* MgZn$_{2}$Te$_{3}$ in P2$_{1}$, aluminum dopant on a zinc site (AlZn) (site 1 of 2), 1 in 8: PBEsol substitution energy 1.2 eV
* Zr$_{6}$MnSi$_{2}$ in P$\bar{6}$2m: PBEsol bulk modulus B 129 GPa
* CsC in Pnma: LDA computed band gap 3.0 eV
* RuRh2Pt in P4mm, (110) surface, 7.6 Å film: PBEsol work function φ 5.3 eV